Computed values

We ran DFT-r2SCAN on O5TiZn3 [Pmn21] and found that its ΔH_f is -2.17 eV/atom.
We ran DFT-r2SCAN on BiCsPb [Pnma] and found that its ΔH_f is -0.39 eV/atom.
When LaGa3O6 [Pbcn] is calculated with DFT-r2SCAN, the ΔH_f is -2.48 eV/atom.
When C2Mn10N3 [I41md] is calculated with r2SCAN+rVV10, the ΔH_f is -0.30 eV/atom.
When BeMgSi [F-43m] is calculated with DFT-r2SCAN, the ΔH_f is 0.06 eV/atom.
When LiNd2O6Os [P21/c] is calculated with DFT-HSE06, the ΔH_f is -2.51 eV/atom.
We ran DFT-r2SCAN on Gd2HfO8U [Pmm2] and found that its ΔH_f is -3.65 eV/atom.
We ran DFT-r2SCAN on NdTa2Zr3 [Pm] (spin polarisation off) and found that its ΔH_f is 0.07 eV/atom.